{"compound": "MgCdSeTe", "space_group": "R3m", "system": "(11-20) surface, 4.4 Å film", "method": "r2SCAN+D3(BJ)-ATM", "electron affinity [eV]": 3.1}
{"compound": "YbCr2Si2", "space_group": "I4/mmm", "system": "(100) surface, 3.7 Å film", "method": "mBEEF", "remark": "doubtful: it includes the strain energy of another functional's geometry", "surface energy [J/m²]": 1.7}
{"compound": "TiCoGe", "space_group": "No. 62", "method": "PET-OMat-S (machine-learned potential)", "elastic Debye temperature [K]": 442.6}
{"compound": "MnIr2Co", "space_group": "No. 123", "system": "Cr_Mn defect, 1 in 8", "method": "r2SCAN+rVV10", "remark": "doubtful: the run may have ended in a false, metastable or unconverged electronic or spin state", "density of states within about 0.4 eV of the Fermi level [states/eV per atom]": 1.010, "spin polarisation near the Fermi level [%]": 14.61, "net spin moment of the cell [μB]": 40.28, "largest spin moment on one atom [μB]": 3.452}
{"compound": "NbMoSe4", "space_group": "No. 8", "method": "LAK", "density of states within about 0.4 eV of the Fermi level [states/eV per atom]": 0.386}
{"compound": "PdAu7", "space_group": "No. 225", "method": "LDA", "density of states within about 0.4 eV of the Fermi level [states/eV per atom]": 0.288}
{"compound": "chalcopyrite silver indium sulfide", "system": "Mo_Ag defect, 1 in 8", "method": "r2SCAN+rVV10", "substitution energy [eV]": 2.6}
{"compound": "Y4Ag", "space_group": "No. 87", "method": "r2SCAN+SOC", "density of states within about 0.4 eV of the Fermi level [states/eV per atom]": 1.248}
{"compound": "HfPt2S6", "space_group": "R-3", "system": "sheet, 3 layers", "method": "r2SCAN+D3(BJ)", "cleavage energy [J/m²]": 0.4}
{"compound": "Y3Cu2Ga7", "space_group": "C2/m", "system": "neutral Ga vacancy (7-fold site), 36-atom cell, from the pure elements", "method": "HSE06", "remark": "doubtful: it includes the strain energy of another functional's geometry", "formation energy [eV]": 1.7}
{"compound": "HfVW2O10", "space_group": "Cm", "method": "r2SCAN", "formation energy [eV per atom]": -2.6}
{"compound": "Sr3GeO5", "space_group": "No. 140", "system": "Ga_Ge defect, 1 in 4", "method": "HSE06", "computed widest gap near the Fermi level [eV]": 4.149, "computed gap between filled and empty levels [eV]": 0.000, "net spin moment of the cell [μB]": 1, "largest spin moment on one atom [μB]": 0.249}
{"compound": "MoRu4Ni3", "space_group": "Pmm2", "system": "Co substituting for Ru (next to 4 Mo, 4 Ni and 4 Ru), 1 in 16", "method": "LDA", "density of states within about 0.4 eV of the Fermi level [states/eV per atom]": 1.210}
{"compound": "AgNCO", "space_group": "No. 11", "system": "Br_O defect, 1 in 8", "method": "r2SCAN+D3(BJ)", "net spin moment of the cell [μB]": 1, "largest spin moment on one atom [μB]": 0.204}
{"compound": "Ta3Ti2VC6", "space_group": "No. 2", "system": "H_i^× defect, 24-atom cell, from the pure elements", "method": "HSE06", "remark": "doubtful: it includes the strain energy of another functional's geometry", "formation energy [eV]": 1.2}
{"compound": "Ta2AgCuAl2", "space_group": "No. 6", "system": "W_Ta defect (next to 2 Ag, 7 Al, 3 Cu and 4 Ta), 1 in 12", "method": "PBEsol", "substitution energy [eV]": 0.6}
{"compound": "rock-salt TiC", "space_group": "Fm-3m", "method": "r2SCAN", "density of states within about 0.4 eV of the Fermi level [states/eV per atom]": 0.136}
{"compound": "VPd2Cu", "system": "slab cut parallel to the (110) plane, about 8 Å thick, with Li for the outermost Cu", "method": "r2SCAN", "density of states within about 0.2 eV of the Fermi level [states/eV per atom]": 0.925}
{"compound": "WC-type hafnium monosulfide", "space_group": "No. 187", "system": "Se_S defect, 1 in 18", "method": "r2SCAN", "density of states within about 0.4 eV of the Fermi level [states/eV per atom]": 0.089}
{"compound": "Y2PdGa", "space_group": "No. 11", "method": "PBEsol", "density of states within about 0.4 eV of the Fermi level [states/eV per atom]": 0.679}
{"compound": "Ca4Sn2N", "space_group": "No. 141", "system": "(001) slab, 7.2 Å film", "method": "PET-OMAD-S (machine-learned potential)", "surface energy [J/m²]": 0.7}
{"compound": "ScAlAs2S8", "space_group": "No. 81", "method": "HSE06", "remark": "doubtful: the cell and its end members may not have kept one structure", "energy of mixing from ScAsS4 and AlAsS4 in the I-4 structure [meV/atom]": 7.824}
{"compound": "Co2PdSi2", "space_group": "No. 127", "system": "Bi_Si defect, 1 in 12", "method": "HSE06", "remark": "doubtful: it includes the strain energy of another functional's geometry", "substitution energy [eV]": 3.7}
{"compound": "HfZrCGe", "space_group": "No. 187", "method": "HSE03", "density of states within about 0.4 eV of the Fermi level [states/eV per atom]": 0.325}